## NiPtGeSi [Pm, No. 6]
DFT-PBE results
DOS within ~0.2 eV of E_F: 0.279 states/eV per atom

## MoSnSe₄ [P2/m, No. 10]
DFT (LDA) results
DOS within ~0.2 eV of E_F: 0.555 states/eV per atom

## Pt3Ni3Sn2 [P-4m2], on the lattice of Pt3Ni3Pb2
vdW-DF-C09 results
remark: doubtful
DOS within ~0.2 eV of E_F: 0.423 states/eV per atom

## θ-Ga₂Cu [P4/mmm, No. 123], (001) in-plane biaxial strain of +4.5%, no out-of-plane cell relaxation
DFT-PBEsol results
DOS within ~0.2 eV of E_F: 0.310 states/eV per atom
⟨v_F⟩: 10.33 10⁵ m/s
⟨σ_∥⟩ (tension positive): 6.923 GPa